Simulation summary

crystal; case; functional; remark; result
low-density amorphous structure of InGaZnO4 at 5.24 grams per cubic centimetre; "In atom (bonded to 5 O; 3.85 Å from the defect) at an O vacancy holding one H (charge +1; as H on metal; the missing O was bonded to 2 Ga and 1 Zn; nearest metals Ga at 1.8 Å, Ga at 2.1 Å, Zn at 2.7 Å, In at 3.6 Å and In at 3.9 Å)"; HSE06 on r2SCAN geometries; "such values missed their lab check, which had only other elements; a learned potential made the glass"; nuclear quadrupole interaction constant C_Q(¹¹⁵In) -225 MHz
amorphous In-Ga oxide (In:Ga = 3:1); In atom (bonded to 6 O at 2.13 to 2.45 Å), defect-free, quenched sample 2; LAK on r2SCAN geometries; "such values missed their lab check, which had only other elements; a learned potential made the glass"; nuclear quadrupole interaction constant C_Q(¹¹⁵In) -107 MHz
non-crystalline In–Ga–Zn oxide with [In]:[Ga]:[Zn] = 1:2:1; "In atom (bonded to 6 O; 3.85 Å from the defect) at an O vacancy (charge 0; the missing O was bonded to 1 In, 2 Ga and 1 Zn; nearest metals In at 1.4 Å, Ga at 1.8 Å, Zn at 2.5 Å, Ga at 2.5 Å and Ga at 3.5 Å)"; HSE06 on r2SCAN geometries; "such values missed their lab check, which had only other elements; a learned potential made the glass"; nuclear quadrupole interaction constant C_Q(¹¹⁵In) 83 MHz
amorphous In-Ga-Zn oxide (In:Ga:Zn = 1:3:6); "In atom (bonded to 6 O; 3.62 Å from the defect) at an O vacancy (charge 0; the missing O was bonded to 4 Zn; nearest metals Zn at 1.6 Å, Zn at 1.7 Å, Zn at 1.8 Å, Zn at 1.9 Å and Zn at 2.7 Å)"; LAK on r2SCAN geometries; "such values missed their lab check, which had only other elements; a learned potential made the glass"; nuclear quadrupole interaction constant C_Q(¹¹⁵In) -119 MHz
non-crystalline In–Ga–Zn oxide with [In]:[Ga]:[Zn] = 10:1:1; "In atom (bonded to 6 O; to 5 O without the defect; 3.35 Å from the defect) at an O vacancy holding one H (charge +1; as H on metal; the missing O was bonded to 3 In; nearest metals In at 1.9 Å, In at 2.2 Å, In at 2.8 Å, In at 3.3 Å and In at 3.6 Å)"; LAK on r2SCAN geometries; "such values missed their lab check, which had only other elements; a learned potential made the glass"; nuclear quadrupole interaction constant C_Q(¹¹⁵In) 137 MHz
amorphous In-Ga-Zn oxide (In:Ga:Zn = 5:1:3); In atom (bonded to 5 O at 2.12 to 2.19 Å), defect-free, quenched sample 1; DFT (r2SCAN); "such values missed their lab check, which had only other elements; a learned potential made the glass"; "nuclear quadrupole interaction constant C_Q(¹¹⁵In) -186 MHz; asymmetry parameter of the nuclear quadrupole interaction 0.83"
non-crystalline In–Ga–Zn oxide with [In]:[Ga]:[Zn] = 2:2:1; "In atom (bonded to 6 O; 2.87 Å from the defect) at interstitial H (charge +1; as a hydroxyl; nearest metals Ga at 2.4 Å, Zn at 2.6 Å, In at 2.7 Å, Ga at 2.8 Å and In at 2.9 Å)"; HSE06 on r2SCAN geometries; "such values missed their lab check, which had only other elements; a learned potential made the glass"; nuclear quadrupole interaction constant C_Q(¹¹⁵In) -162 MHz
non-crystalline In–Ga–Zn oxide with [In]:[Ga]:[Zn] = 2:1:1; "In atom (bonded to 5 O; 3.45 Å from the defect) at interstitial H (charge -1; as H on metal; nearest metals In at 1.8 Å, Ga at 2.4 Å, In at 2.6 Å, In at 3.2 Å and Zn at 3.4 Å)"; HSE06 on r2SCAN geometries; "such values missed their lab check, which had only other elements; a learned potential made the glass; usually not the lowest form at this charge; includes a lasting rearrangement of the glass"; nuclear quadrupole interaction constant C_Q(¹¹⁵In) -148 MHz
a-In2O3; In atom (bonded to 6 O at 2.08 to 2.54 Å), defect-free, quenched sample 1; LAK on r2SCAN geometries; "such values missed their lab check, which had only other elements; a learned potential made the glass; the sign means little, as η is near 1"; nuclear quadrupole interaction constant C_Q(¹¹⁵In) 139 MHz
non-crystalline In–Ga–Zn oxide with [In]:[Ga]:[Zn] = 5:1:6; "In atom (bonded to 5 O; 3.95 Å from the defect) at an O vacancy holding one H (charge +1; as H on metal; the missing O was bonded to 2 In and 2 Zn; nearest metals Zn at 2.0 Å, In at 2.3 Å, Zn at 2.4 Å, In at 2.5 Å and Zn at 2.9 Å)"; HSE06 on r2SCAN geometries; "such values missed their lab check, which had only other elements; a learned potential made the glass"; nuclear quadrupole interaction constant C_Q(¹¹⁵In) 285 MHz
indium zinc oxide (amorphous, 1 In per 3 Zn); In atom (bonded to 5 O at 2.07 to 2.16 Å), defect-free, quenched sample 2; LAK on r2SCAN geometries; "such values missed their lab check, which had only other elements; a learned potential made the glass"; nuclear quadrupole interaction constant C_Q(¹¹⁵In) 99 MHz
non-crystalline In–Ga–Zn oxide with [In]:[Ga]:[Zn] = 3:1:2; "In atom (with a share of the trapped electrons; neighbours O at 2.11, 2.13 and 2.25 Å; nearest metal Zn at 2.76 Å; 2.4 Å from the defect) at interstitial H (charge -1; as a hydroxyl; nearest metals Zn at 2.2 Å, In at 2.4 Å, In at 2.6 Å, In at 2.7 Å and Ga at 3.0 Å)"; LAK on r2SCAN geometries; "such values missed their lab check, which had only other elements; a learned potential made the glass; metals trap two of the electrons, and in HSE06 such forms are almost never as stable as charge +1"; "nuclear quadrupole interaction constant C_Q(¹¹⁵In) -419 MHz; asymmetry parameter of the nuclear quadrupole interaction 0.48"
amorphous In-Ga-Zn oxide (In:Ga:Zn = 4:2:3); In atom (bonded to 5 O at 2.03 to 2.19 Å), defect-free, quenched sample 4; r2SCAN with semicore states; "such values missed their lab check, which had only other elements; a learned potential made the glass; the sign means little, as η is near 1"; nuclear quadrupole interaction constant C_Q(¹¹⁵In) 386 MHz
non-crystalline In–Ga–Zn oxide with [In]:[Ga]:[Zn] = 2:1:3; "In atom (with a share of the trapped electrons; neighbours O at 2.08, 2.09, 2.34 and 2.46 Å; nearest metal Ga at 2.62 Å; 2.65 Å from the defect) at interstitial H (charge -1; as a hydroxyl; nearest metals Zn at 2.4 Å, Zn at 2.5 Å, In at 2.6 Å, In at 2.6 Å and In at 2.7 Å)"; LAK on r2SCAN geometries; "such values missed their lab check, which had only other elements; a learned potential made the glass; metals trap two of the electrons, and in HSE06 such forms are almost never as stable as charge +1; includes a lasting rearrangement of the glass; the sign means little, as η is near 1"; "nuclear quadrupole interaction constant C_Q(¹¹⁵In) 288 MHz; asymmetry parameter of the nuclear quadrupole interaction 0.93"
indium gallium oxide (amorphous, 1 In per 1 Ga); "In atom (neighbours O at 2.05, 2.10, 2.17, 2.17 and 2.26 Å; nearest metal Ga at 3.27 Å; 2.71 Å from the defect) at interstitial H (charge +1; as a hydroxyl; nearest metals In at 2.7 Å, In at 2.7 Å, In at 2.9 Å, Ga at 2.9 Å and In at 3.0 Å)"; HSE06 on r2SCAN geometries; "such values missed their lab check, which had only other elements; a learned potential made the glass"; "nuclear quadrupole interaction constant C_Q(¹¹⁵In) 218 MHz; asymmetry parameter of the nuclear quadrupole interaction 0.88"
amorphous In-Ga-Zn oxide (In:Ga:Zn = 1:1:2); "In atom (bonded to 5 O; to 6 O without the defect; 3.79 Å from the defect) at an O vacancy (charge 0; the missing O was bonded to 2 In and 1 Ga; nearest metals In at 2.0 Å, In at 2.4 Å, Ga at 2.6 Å, Zn at 3.1 Å and In at 3.8 Å)"; HSE06 on r2SCAN geometries; "such values missed their lab check, which had only other elements; a learned potential made the glass"; nuclear quadrupole interaction constant C_Q(¹¹⁵In) -148 MHz
non-crystalline In–Ga–Zn oxide with [In]:[Ga]:[Zn] = 1:1:4; "In atom (bonded to 5 O and 1 H; to 5 O without the defect; 2.04 Å from the defect) at interstitial H (charge -1; as H on metal; nearest metals Zn at 1.7 Å, In at 2.0 Å, Zn at 2.4 Å, Zn at 3.1 Å and Ga at 3.3 Å)"; DFT (r2SCAN); "such values missed their lab check, which had only other elements; a learned potential made the glass; usually not the lowest form at this charge; the sign means little, as η is near 1"; "nuclear quadrupole interaction constant C_Q(¹¹⁵In) 130 MHz; asymmetry parameter of the nuclear quadrupole interaction 0.97"
non-crystalline In–Ga–Zn oxide with [In]:[Ga]:[Zn] = 1:3:2; "In atom (bonded to 6 O; 3.90 Å from the defect) at interstitial H (charge +1; as a hydroxyl; nearest metals Ga at 2.4 Å, Ga at 2.5 Å, Ga at 2.5 Å, Ga at 2.7 Å and In at 3.2 Å)"; HSE06 on r2SCAN geometries; "such values missed their lab check, which had only other elements; a learned potential made the glass"; nuclear quadrupole interaction constant C_Q(¹¹⁵In) -274 MHz
amorphous In-Ga oxide (In:Ga = 2:1); In atom (bonded to 5 O at 2.03 to 2.16 Å), defect-free, quenched sample 2; r2SCAN with semicore states; "such values missed their lab check, which had only other elements; a learned potential made the glass"; nuclear quadrupole interaction constant C_Q(¹¹⁵In) 316 MHz
amorphous In-Ga-Zn oxide (In:Ga:Zn = 4:1:1); "In atom (neighbours O at 2.06, 2.06, 2.16 and 2.20 Å; H at 2.05 Å; nearest metal Ga at 3.23 Å; 2.05 Å from the defect) at an O vacancy holding two H (charge 0; as two H on metals; the missing O was bonded to 4 In; nearest metals In at 2.2 Å, In at 2.2 Å, In at 2.2 Å, In at 2.3 Å and In at 3.7 Å)"; HSE06 on r2SCAN geometries; "such values missed their lab check, which had only other elements; a learned potential made the glass; includes a lasting rearrangement of the glass"; "nuclear quadrupole interaction constant C_Q(¹¹⁵In) 219 MHz; asymmetry parameter of the nuclear quadrupole interaction 0.81"